formula & symmetry & system & functional & remark & result \\
\hline
Ni6SbTe2 & I4mm & (100) surface, 3.8 Å film & BEEF-vdW & - & work function 4.7 eV \\
orthorhombic strontium calcium hafnium oxide SrCaHf2O6 & Imm2 & neutral O self-interstitial, 30-atom cell, from the pure elements & HSE06 & doubtful: it includes the strain energy of another functional's geometry & defect formation energy 1.0 eV \\
monoclinic ordered Mg0.375Cd0.625Se & Pm & neutral Se monovacancy (site 2 of 6), 32-atom cell, from the pure elements & r2SCAN & - & defect formation energy 3.1 eV \\
Mg6La2Si3 & P31m & neutral Si vacancy, 66-atom cell, from the pure elements & SG4 & doubtful: it includes the strain energy of another functional's geometry & defect formation energy 1.9 eV \\
W7Mo & P-4m2 & Mn substituting for W (site 3 of 3), 14.3% Mn & revTPSS & - & density of states within about 0.4 eV of the Fermi level 0.622 states/eV per atom; spin polarisation near the Fermi level 15.16 %; net spin moment of the cell 1.123 μB; largest spin moment on one atom 1.455 μB \\
Cs2TeCl4Br2 & I4/mmm & - & GW (G₀W₀@PBEsol) & - & computed smallest direct gap 4.234 eV \\
trigonal strontium calcium telluride SrCa2Te3(11-20) surface & P-3m1 & 13.6 Å film & r2SCAN & - & surface energy 0.7 J/m2 \\
tetragonal intermetallic Y3RuAu2 & P4/mmm & neutral Ru-on-Au antisite defect, 24-atom cell & TM & - & density of states within about 0.4 eV of the Fermi level 0.543 states/eV per atom \\
tetragonal manganese silver indium telluride MnAgIn2Te4 & I-42m & Re substitutional on Mn, 1 in 4 & r2SCAN & - & lattice constant a 6.569 Å; lattice constant c 12.84 Å; mean distance from the doped site to its 4 nearest neighbours 2.540 Å; change in volume per atom -0.198 % \\
rhombohedral Ti5Pt5Ge3Si2 & R3m & - & BLYP & doubtful: it includes the strain energy of another functional's geometry & energy of formation -0.8 eV/atom \\
tetragonal Hg2Zn3S4Se(100) surface & I-4m2 & 3.9 Å film & PBEsol & - & surface energy 0.3 J/m2 \\
WPt14Pd & P4/mmm & neutral Pd-on-Pt antisite (site 3 of 5), 32-atom cell, from the pure elements & r2SCAN & - & defect formation energy 0.0 eV \\
MnFe3 & P63/mmc & (0001) surface, 7.8 Å film & MEAM (force field) & - & surface energy 1.9 J/m2 \\
intermetallic Nb3W4Mo4 & - & thin (100)-oriented layer, about 14 Å thick (on the ordered crystal's own axes), with Co for the outermost W & r2SCAN & - & density of states within about 0.2 eV of the Fermi level 0.695 states/eV per atom; spin polarisation near the Fermi level -7.44 %; largest spin moment on one atom 1.951 μB \\
orthorhombic intermetallic AgNi2Pd2Sn & Imm2 & - & PBEsol & doubtful: the cell and its end members may not have kept one structure & energy of mixing from AgNi4Sn and AgPd4Sn in the F-43m structure -11.48 meV/atom \\
Sr2LaCu9 & C2/m & neutral La-on-Sr antisite, 36-atom cell, from the pure elements & PBEsol & - & defect formation energy -0.4 eV \\
tetragonal intermetallic Ru2CoAl3(101) surface & P4/mmm & 11.1 Å film & HSE06 & doubtful: the cells may be in different spin or electronic states, so their differences needn't come from the stated change & density of states within about 0.2 eV of the Fermi level 0.373 states/eV per atom \\
Heusler HfAu2In & - & - & r²SCAN+rVV10 & - & density of states within about 0.4 eV of the Fermi level 0.295 states/eV per atom \\
LaY2ScIn4 & R-3m & (10-10) surface, 7.6 Å film & r2SCAN & - & work function 3.3 eV \\
monoclinic ordered In0.5Al0.5N & Cm & B substitutional on Al (site 2 of 3), 1 in 8 & PET-OMat-S (machine-learned potential) & - & substitution energy 1.6 eV \\
Ta4FeCu & P4/mcc & - & r2SCAN & - & lattice constant a 6.166 Å; lattice constant c 4.992 Å \\
monoclinic Si2Ge3C3 & Cm & - & r2SCAN & - & density 4.719 g/cm³; mean distance to the nearest neighbour 1.996 Å; lattice constant a 6.797 Å; lattice constant b 6.756 Å; lattice constant c 5.813 Å; β of the conventional cell 125.2 ° \\
rhombohedral intermetallic MgCu2Zn4(0001) surface & R-3m & 12.4 Å film & LDA & doubtful: it includes the strain energy of another functional's geometry & surface energy 1.3 J/m2 \\
tetragonal barium vanadium oxide Ba2V5O9 & P4/mmm & S substitutional on O (site 4 of 4), 1 in 18 & r2SCAN & - & lattice constant a 3.974 Å; lattice constant c 11.85 Å; mean distance from the doped site to its 3 nearest neighbours 2.183 Å; change in volume per atom 3.873 % \\